{"compound": "cubic Br6Cs2MnSr", "space_group": "Fm-3m, cubic", "method": "TASK", "maximum local spin moment [μB]": 4.557}